First-principles data

At the PBEsol level, CuBi2 in I4/mcm shows an enthalpy of formation of 0.16 eV atom⁻¹.